Computed values

Within DFT-r2SCAN, hexagonal tantalum aluminum boride (Ta$_3$AlB$_8$) in No. 191 is found to have a shear modulus of 166 GPa and a Young's modulus of 411 GPa. orthorhombic sodium thallium chloride (Na$_2$TlCl$_3$) in No. 26 was studied in optB86b-vdW, where its density equals 3.88 g/cm³ and its energy above competing phases equals 51 meV/atom.